Computed values

When LaSn2Pb in P4/mmm is calculated with WC (remark: doubtful: it includes the strain energy of another functional's geometry), the excess enthalpy over a mechanical mixture of Pm-3m LaPb3 and Pm-3m LaSn3 is 7.528 meV/atom.